amorphous Al2O3 on amorphous In3GaZn2O8, O atom (bonded to 2 Al at 1.73 to 1.74 Å with an angle of 138°; 4.9 Å from the defect's centre; 1.8 Å into the amorphous Al2O3 from the interface) at an O vacancy (charge +2; 2.8 Å into the amorphous In3GaZn2O8 from the interface) in a stack; HSE06 (remark: one small model of the interface; includes a wider rearrangement of the stack; atoms move off their sites); intrinsic-atomic-orbital (IAO) charge of O (ground state): -0.97 e
Ge6 La2 Zn3 in No. 63, r2SCAN cell and atomic positions, with b > a > c; LAK + Boltzmann transport with a constant relaxation time (remark: the same calculation in r2SCAN missed its lab check on Hall coefficients for a constant mean free path; so anisotropic that a polycrystal's value can lie far from the mean); ordinary weak-field Hall coefficient at 295 K (negative if electron-like) (field along a): -15.9 ×10⁻¹⁰ m³/C; ordinary weak-field Hall coefficient at 295 K (negative if electron-like) (field along b): 13.7 ×10⁻¹⁰ m³/C; ordinary weak-field Hall coefficient at 295 K (negative if electron-like) (field along c): -23.7 ×10⁻¹⁰ m³/C; ordinary weak-field Hall coefficient at 295 K (negative if electron-like) (averaged over directions): -8.66 ×10⁻¹⁰ m³/C
o-hafnium(IV) oxide in No. 29, point defect Si$_{i}$; r²SCAN with HSE06 band edges (remark: a lower state may be missing; such peaks were too low in GaN); emission peak if radiative (hole capture at charge 0): 2.71 eV
gaseous BMe2(OSiH3), name: dimethyl(siloxy)borane; B2GP-PLYP-D3(BJ)//ωB97X-D3(BJ) (remark: not checked against measurements); vertical ionization energy: 10.33 eV; adiabatic ionization energy: 9.43 eV